Computed values

Compound, Space group, Case, Functional, Ionization potential (IP) [eV]
zirconium chloronitride, "R-3m, #166", "two-dimensional structure, 2L", PBE+D3(BJ), 6.59